{"formula": "wurtzite aluminum nitride", "sg": "P6₃mc", "case": "defect pair of an Y-on-Al substitution and the N self-interstitial, charge +2, spin 1/2, about C1 symmetry, nucleus: Al with 4 N at 1.82 to 1.96 Å, 2.79 Å from the atom with the most spin", "xc": "PBEsol on HSE06 geometries", "remark": "the isotropic part lacks core polarization", "isotropic hyperfine parameter a for ²⁷Al [MHz]": 33.4, "b(²⁷Al) = (A∥ − A_iso)/2 [MHz]": 7.45}